Calculated properties

1. CoGeO3 (C2/c), neutral O vacancy (site 2 of 3), 40-atom cell, from the pure elements: r2SCAN+rVV10 formation energy 3.7 eV
2. (10-10) Ga<sub>3</sub>Al<sub>2</sub>SbN<sub>3</sub>As<sub>3</sub> surface (P31m, trigonal), 5.1 Å film: r²SCAN EA 4.1 eV
3. (110) ordered Cd<sub>0.5</sub>Zn<sub>0.5</sub>S surface (Pmn2<sub>1</sub>, orthorhombic), 6.8 Å film: N12-SX calculated E<sub>g</sub>^dir 3.045 eV
4. α-cristobalite BeF2 (P41212), (001) surface, 6.6 Å film: SevenNet-l3i5+D3(BJ) (machine-learned potential) specific surface energy 0.8 J/m²
5. Al2OSe2 (Imm2): HSE06 calculated band gap E<sub>g</sub> 4.2 eV
6. Pd<sub>3</sub>Bi<sub>2</sub>MnO<sub>8</sub> (P-1, triclinic), substitutional Sn impurity at the Bi site, 1 in 4: r²SCAN near-Fermi-level density of states (DOS, window half-width ≈ 0.4 eV) 0.148 states/eV per atom, spin polarization near E<sub>F</sub> 11.36 %, total spin magnetic moment of the cell 5.768 μB, highest spin moment of any atom 2.653 μB
7. SrMgPt2Zn (I-4m2), neutral Zn-on-Mg antisite, 25-atom cell, from the pure elements: MACE-MPA-0 (machine-learned potential) formation energy 0.4 eV
8. InNbO4 (P2/c), (010) surface, 17.4 Å film: SCAN+rVV10 IP 7.3 eV
9. AuCu4 (C2/m), neutral Au-on-Cu antisite, 30-atom cell: HSE06 near-Fermi-level density of states (DOS, window half-width ≈ 0.4 eV) 0.215 states/eV per atom
10. CuTa<sub>2</sub>O<sub>6</sub> (Immm, orthorhombic): HISS calculated E<sub>LUMO</sub> − E<sub>HOMO</sub> 3.992 eV, highest spin moment of any atom 0.787 μB
11. Mg2Sc2Cu (I4/mmm): PBEsol (remark: without LO-TO splitting) highest-frequency Γ mode without LO–TO splitting 259 cm⁻¹
12. Pd<sub>3</sub>NiSe<sub>4</sub> (P4<sub>2</sub>/m, tetragonal), neutral Se vacancy, 32-atom cell: r2SCAN+rVV10 (remark: doubtful: the average over energy may be far from the value at the Fermi level itself, and can even change the other way) near-Fermi-level density of states (DOS, window half-width ≈ 0.4 eV) 0.304 states/eV per atom
13. CrMoF<sub>6</sub> (R-3, rhombohedral), substitutional vanadium impurity at the Mo site, 1 in 4: r2SCAN+rVV10 (remark: doubtful) calculated largest energy gap near the Fermi level 0.729 eV
14. ordered In<sub>0.5</sub>Ga<sub>0.375</sub>Al<sub>0.125</sub>As (Pm, monoclinic), neutral As vacancy (site 7 of 8), 32-atom cell: HSE06 (remark: doubtful) calculated largest energy gap near the Fermi level 0.550 eV
15. V<sub>6</sub>PtIn (Pm-3, cubic), neutral Pt on the In site, 32-atom cell, from the pure elements: HSE06 (remark: doubtful: it includes the strain energy of another functional's geometry) formation energy -2.4 eV
16. Nb<sub>2</sub>Co<sub>2</sub>In (P4/mbm, tetragonal): HSE06 (remark: doubtful: it includes the strain energy of another functional's geometry) ΔE<sub>f</sub> 0.1 eV/atom
17. ordered In<sub>0.25</sub>Ga<sub>0.75</sub>Te<sub>0.25</sub>Se<sub>0.75</sub> (Cm, monoclinic), 2D form, 1 layer: r2SCAN+D3(BJ) direction-averaged hole mass m<sub>h</sub> (harmonic mean) 0.245 m_e
18. Ba<sub>3</sub>SnO (Imma, orthorhombic), neutral Ba vacancy (13-fold site), 30-atom cell, from the pure elements: r2SCAN+rVV10 formation energy 2.1 eV
19. w-BN (P63mc), Se substituting for B, 1 in 24: PBEsol ΔE<sub>sub</sub> 13.9 eV
20. TiMoAl<sub>6</sub> (P4/mmm, tetragonal), substitutional Hg impurity at the Al site (next to 8 Al and 4 Ti), 1 in 24: PBEsol ΔE<sub>sub</sub> 1.0 eV
21. Li<sub>2</sub>CoGeS<sub>4</sub> (Pc, monoclinic): LDA highest spin moment of any atom 2.227 μB
22. Ta<sub>2</sub>VW<sub>3</sub> (P4/mmm, tetragonal), neutral vanadium on the Ta site, 24-atom cell, from the pure elements: optB88-vdW (remark: doubtful: it includes the strain energy of another functional's geometry) formation energy 0.2 eV
23. (100) ordered Cd<sub>0.5</sub>Hg<sub>0.5</sub>S surface (Pna2<sub>1</sub>, orthorhombic), 14.3 Å film: r2SCAN+D3(BJ)-ATM+SOC EA 4.8 eV
24. ordered Ga<sub>0.75</sub>Al<sub>0.25</sub>P<sub>0.5</sub>Sb<sub>0.5</sub> (Pm, monoclinic), neutral P on the Sb site (next to 4 Ga), 32-atom cell: evGW0@r2SCAN calculated largest energy gap near the Fermi level 0.719 eV, calculated E<sub>LUMO</sub> − E<sub>HOMO</sub> 0.719 eV